Computed values

When Ta substituting for Sc at the (111) antiphase boundary in Al3Sc (scandium trialuminide) (space group Pm-3m, cubic) (with a shift of 1/2[1-10]) is calculated with RPBE on rescaled r2SCAN geometries (VASP) (remark: not checked against measurements; the reference site may not be converged), the segregation energy at the site closest to the fault plane (negative = bound) is -0.443 eV.
When CH2CNC adsorbed on Ru(0001) already carrying 7.9 CH adsorbates per square nanometre (1.02 nm² cell) is calculated with rev-vdW-DF2 (remark: the layer rearranges into a lower form than its reference), the minimum bond length from adsorbed-species carbon to surface ruthenium is 1.98 Å, the minimum bond length from adsorbed-species nitrogen to surface ruthenium is 2.21 Å, the maximum C-N bond length within the adsorbate is 1.40 Å, the C–C bond length in the adsorbate is 1.44 Å and the maximum C-H bond length within the adsorbate is 1.10 Å.
We ran LDA on r2SCAN+rVV10 geometries on a slab model of the orthorhombic Pca21 ZrO2 (111) surface (free-standing, 5 cation layers) (polar axis c, with 1 × (O replaced by 2 F) on each face per 46 Å² cell) (remark: not checked against measurements) and found that its energy of the parent bulk crystal relative to the bulk monoclinic (P21/c) phase is 40.1 meV per cation.
When a surface Zn atom (bonded to 3 O, and to O of the adsorbate; 1.6 Å below the adsorbate-free surface's top heavy atom) beside intact adsorbed CoCp(CO)2 on clean a-InGaZnO4 slab (coverage 0.86 per nm²) is calculated with r2SCAN on r2SCAN+rVV10 geometries (remark: one small patch, and a learned potential made the glass; a bond of the surface opens), the ground-state Bader charge of Zn is 1.34 e and the Zn Bader charge (core-hole state, incl. hole charge) is 1.94 e.